Computed values

## Mo(C6H6)2 on Si-terminated tetragonal MoSi2(112) with 6.1 preadsorbed Cl atoms per nm², simulation cell of 1.65 nm² in the surface plane
rev-vdW-DF2 results
remark: the surface itself rearranges; includes a transfer of charge that depends on the cell, and is probably overstated; the search may have missed a lower arrangement of the layer; may include a further rebuilding of the surface
d_max(Mo-C) within the adsorbate: 2.29 Å
C–C bond distance in the adsorbate: 1.42 Å